According to DFT-HSE06, BeCd3Se4 (P-43m) has a G$_H$ of 21.80 GPa, a Young's modulus (Voigt–Reuss–Hill average) of 57.89 GPa, a C11 of 74.22 GPa, a C12 of 46.74 GPa, a C44 of 29.72 GPa and a Poisson's ratio (Hill) of 0.327.
According to DFT-r2SCAN, a (11$\bar{2}$0)-oriented surface of Al$_5$P$_3$AsSb (R3m) (8.0-Å-thick slab) has a VBM depth below vacuum of 5.4 eV.
According to DFT-r2SCAN, the (110) surface of Mg2ZnN2 (I4/mmm) (8.8 Å film) has a γ$_{surf}$ of 0.7 J/m².
At the SOGGA level, RbSc$_5$Te$_8$ (C2/m) shows a calculated band gap E$_g$ of 0.3 eV.